Computed values

formula & space group & system & method & remark & result & experiment \\
\hline
NbMoS$_4$ & Pmmn & two-dimensional crystal, 2-layer slab & r2SCAN+D3(BJ) & - & mean NN distance 2.419 Å; z$_{max}$ − z$_{min}$ of the atomic positions 9.210 Å; avg. interlayer spacing 6.091 Å & - \\
Au$_2$Cu$_{13}$(001) slab & P-1 & film thickness 11.0 Å & r2SCAN & - & E$_{surf}$ 1.6 J/m^2 & - \\
L10 PtHg(110) slab & - & film thickness 16.8 Å & HSE06 & - & WF 4.6 eV & - \\
Cu7In6 & R-3m & - & PBEsol & - & mean atomic volume 16 Å³/atom & - \\
IrCo$_5$Al$_6$ & Cmmm & - & vdW-DF-cx & doubtful: it includes the strain energy of another functional's geometry & formation energy per atom -0.6 eV/atom & - \\
HfPdAgIn & F-43m & (110) surface, 11.6 Å film & MGGAC & - & electronic density of states near the Fermi level (within about 0.2 eV) 0.576 states/eV per atom & - \\
In$_3$Ga$_4$P$_4$As$_3$ & R3m & neutral Ga monovacancy (V$_{\mathrm{Ga}}$) (next to 4 As), 42-site supercell, all Δμ = 0 relative to the elemental phases & OFR2 & doubtful: it includes the strain energy of another functional's geometry & formation energy E$_f$ 2.5 eV & - \\
Zr$_3$TiN$_4$ & I4/mmm & Hf dopant on a Zr site (Hf$_{\mathrm{Zr}}$) (site 1 of 2), 8.33% Hf doping & rev-vdW-DF2 & - & electronic density of states near the Fermi level (within about 0.4 eV) 0.397 states/eV per atom & - \\
hcp silver(10-11) slab & - & film thickness 8.8 Å & BEEF-vdW & - & WF 4.5 eV & Ag (Fm-3m): work function = 4.74 eV \\
Nb$_2$Mn$_2$Ru$_2$AlGa & P-4m2 & - & PBEsol & - & theoretical density 8.979 g/cc; mean NN distance 2.610 Å; average distance d$_{avg}$ from Ga to the 8 nearest atoms 2.619 Å; average distance d$_{avg}$ from Al to the 8 nearest atoms 2.609 Å & - \\
RhZn$_2$Ga(11-20) slab & P6$_3$/mmc & film thickness 10.4 Å & PBEsol & - & WF 4.6 eV & - \\
Zr$_2$ZnN & Cmcm & - & r2SCAN & - & unit cell dimension a 3.285 Å; lattice parameter b 17.11 Å; c-axis lattice parameter 4.441 Å; theoretical density 6.965 g/cc; mean NN distance 2.331 Å; smallest interatomic separation 2.231 Å & - \\
HgIn2PbBr4 & C2/m & - & PBEsol & - & mean atomic volume 31 Å³/atom & - \\
Ti5In4Ga & P4/mmm & (101) surface, 11.6 Å film & r2SCAN & - & mean NN distance 2.806 Å; distance between the top and bottom atomic planes of the slab 10.95 Å; smallest interatomic separation 2.589 Å & - \\
Li$_2$OsCl$_6$ & R-3 & Al dopant on an Os site (Al$_{\mathrm{Os}}$), substitution level 1/4 & r2SCAN & doubtful: it includes the strain energy of another functional's geometry & substitution energy -4.8 eV & - \\
KNaRu$_2$O$_6$ & C2/c & Li dopant on a Na site (Li$_{\mathrm{Na}}$), 25% Li doping & PBEsol+DMFT & not the ground state & largest long-lived d-shell local moment in the paramagnetic state 0.715 μ_B; maximum equal-time d-shell moment 1.573 μ_B & - \\
MgZn$_5$O$_6$ & C2/m & - & PBEsol & - & lowest zone-centre optic mode frequency (negative when imaginary) 118.6 cm⁻¹ & - \\
Au4Cu2Zn3 & C2/m & (001) surface, 17.7 Å film & HSE06 & - & electronic density of states near the Fermi level (within about 0.2 eV) 0.230 states/eV per atom & - \\
InGeS$_3$ & C2/m & - & HISS & - & calculated smallest direct gap 2.090 eV & - \\
Ge3Si & Pmmn & neutral Si vacancy, 32-atom cell & r2SCAN & - & average outward relaxation of the first-neighbor shell around the defect -0.184 Å; maximum host-atom displacement 0.230 Å & - \\
In$_2$HfSiO$_7$ & Cm & - & LDA & doubtful: it includes the strain energy of another functional's geometry & mixing energy relative to In$_2$Hf$_2$O$_7$ and In$_2$Si$_2$O$_7$ in the C2/m structure 1.197 meV per atom & - \\
Sr$_4$Pt$_3$P & Pmm2 & Hf dopant on a Sr site (Hf$_{\mathrm{Sr}}$) (next to 4 P and 3 Pt), substitution level 1/16 & PET-MAD-S 1.6 (machine-learned potential) & - & substitution energy 0.9 eV & - \\
Y$_3$Sc$_2$AlN$_6$(010) slab & C2/m & film thickness 4.9 Å & HISS & - & CBM depth below vacuum 2.2 eV & - \\
TaVCo & P4/nbm & - & r2SCAN+rVV10 & - & formation energy per atom -0.1 eV/atom & - \\
TiIr & - & slab model of the (010) surface, thickness ≈ 8 Å, indexed as {110} in the underlying tetragonal cell & PBEsol & - & WF 4.4 eV & - \\
Pt$_{12}$Ni$_3$Cu & P4/mmm & Ag dopant on a Pt site (Ag$_{\mathrm{Pt}}$) (site 3 of 5), 8.33% Ag doping & PBEsol & doubtful & total spin moment per cell 3.15 μ_B & - \\
HgZn$_4$SeTe$_4$(11-20) slab & R3m & film thickness 8.6 Å & PBEsol & - & calculated smallest direct gap 1.415 eV & - \\
Pt$_3$CuAl$_2$ & P4/mmm & neutral antisite Cu on the Al sublattice (Cu$_{\mathrm{Al}}$), 24-atom supercell & r2SCAN & - & electronic density of states near the Fermi level (within about 0.4 eV) 0.265 states/eV per atom & - \\
Au5Cu & P-62m & (10-10) surface, 12.7 Å film & r2SCAN & - & electronic density of states near the Fermi level (within about 0.2 eV) 0.258 states/eV per atom & - \\
Li2MnZrSe4 & P2/m & neutral Zr vacancy, 32-atom cell & HSE06 & not the ground state & total spin moment per cell 16 μ_B; largest on-site spin moment 4.310 μ_B & - \\
Ru$_4$Ni & Immm & - & r2SCAN & - & calculated band gap 0.0 eV & - \\
HfCoGe & P4/nmm & Si dopant on a Ge site (Si$_{\mathrm{Ge}}$), substitution level 1/8 & PBEsol & - & electronic density of states near the Fermi level (within about 0.4 eV) 0.698 states/eV per atom & - \\